We ran scalar-relativistic LDA on a single gas-phase pair of neutral Na and P atoms (lowest potential curve found, separated-atom asymptote set to zero) (remark: not checked against measurements) and found that its pair interaction energy at an interatomic distance of 0.35 Å is 1083.5 eV, its pair interaction energy at an interatomic distance of 0.4 Å is 789.0 eV, its pair interaction energy at an interatomic distance of 0.45 Å is 599.5 eV, its pair interaction energy at an interatomic distance of 0.5 Å is 471.1 eV, its pair interaction energy at an interatomic distance of 0.6 Å is 275.1 eV and its pair interaction energy at an interatomic distance of 0.7 Å is 158.5 eV.

We ran r2SCAN+rVV10 on monoclinic (P21/c) HfO2 with uncompensated vacancies on 1.56% of the O sites (stress-free, Hf32O63 cell) (remark: not checked against measurements) and found that its ΔE vs. Pca2_1 is -38.6 meV per formula unit.